Q: What does optB88-vdW//r2SCAN+rVV10 give for the reaction [C2H5O]* + MoOCl4 → Cl* + [C2H5O]MoOCl3 at a full inhibitor layer of ethanol (bound by EtOH → C2H5O* + ½ H2; 6.7 per nm²) on bare TiN(100) (1.78 nm² cell) (remark: not checked against measurements)?
A: The net reaction energy with reactants and products at infinite separation is -0.40 eV.